Computed values

Calculations on B on the Si site near the a-SiO2/a-InGaZnO4 heterointerface (interface model 2) (3.0 Å deep in a-SiO2, measured from interface 1) with HISS (remark: one site in one model; the same calculation in HSE06 missed its lab check) yield a transition level above valence band of amorphous InGaZnO4 (+1/0) of 0.90 eV.
Calculations on an O vacancy with 2 N in place of 2 O beside it near the interface of amorphous Al2O3 on amorphous InGaZnO4 (0.6 Å into the amorphous Al2O3 from interface 1) with hybrid DFT (HSE06) (remark: one site in one model; a metastable level; a nearby site is lower; a lower state of another sort isn't counted; the defect moves or rebonds away from this site; includes a wider rearrangement of the stack; this method missed its lab check) yield a transition level above valence band of amorphous InGaZnO4 (+4/+3) of 2.34 eV.